{"compound": "bulk HfF4", "space_group": "C2/c", "system": "etch reaction HfF4(s) + 4 CH3SH(g) → Hf(SCH3)4(g) + 4 HF(g)", "method": "rev-vdW-DF2//r2SCAN+rVV10", "remark": "only r2SCAN+rVV10 has a lab check's verdict", "ΔE_overall per atom removed [eV]": 5.56}
{"compound": "6-coordinate surface site on α-AlF₃(011̄2)", "system": "reaction Al* + 3 F* + 2 SiBr4(g) → Al vacancy + AlFBr2(g) + 2 SiFBr3(g) at a top Al atom (originally bonded to 6 F), 1.92 nm^2 surface supercell", "method": "HSE06-D3(BJ)//r2SCAN+rVV10", "remark": "r2SCAN+rVV10 missed its lab check on which materials etch", "ΔE_overall per atom removed [eV]": 4.76}
{"compound": "FeCl₂ (bulk)", "space_group": "C2/m", "system": "etch reaction FeCl2(s) + CH3CN(g) → FeCl2(CH3CN)(g)", "method": "HSE06-D3(BJ)//r2SCAN+rVV10", "remark": "only r2SCAN+rVV10 has a lab check's verdict", "ΔE_overall per atom removed [eV]": 1.29}
{"compound": "ScF₃ (bulk)", "space_group": "Pm-3m", "system": "etch reaction ScF3(s) + 2 Htfac(g) → ScF(tfac)2(g) + 2 HF(g) (tfac = trifluoroacetylacetonate)", "method": "ωB97M-V//r2SCAN+rVV10", "remark": "only r2SCAN+rVV10 has a lab check's verdict", "ΔE_overall per atom removed [eV]": 2.44}